First-principles data

When Cu at the Σ3 (110) twist grain boundary in bcc Mo (substituting for Mo, 4.75 solute atoms per nm²) is calculated with PBEsol + Landauer transport (remark: the same calculation in r2SCAN missed its lab check on pure metals' clean boundaries; may not be converged), the excess specific resistance relative to the clean boundary is 0.104 fΩ m², the resistance-area product is 0.846 fΩ m², the mean reflection coefficient for electrons is 50.3 % and the specific Landauer conductance (per unit area) is 0.5950 ×10¹⁵ S/m².

When Co in the Σ = 5 (210) symmetric tilt boundary of fcc Ir, tilt axis [001] (dopant on Ir site, 6.05 dopant atoms/nm²) is calculated with r²SCAN + Landauer transport (remark: this method missed its lab check on pure metals' clean boundaries; the functionals differ widely on the added resistance; what a magnetic solute adds depends strongly on the functional; may not be converged), the excess specific resistance relative to the clean boundary is 0.335 fΩ m², the resistance-area product is 0.791 fΩ m², the mean reflection coefficient for electrons is 61.9 % and the specific Landauer conductance (per unit area) is 0.7823 ×10¹⁵ S/m².